First-principles data

SrCaMgH6 (P3m1) / HSEsol / theoretical Eg: 3.16 eV
Co4PtCu (Pmm2) / r2SCAN / theoretical Eg: 0.00 eV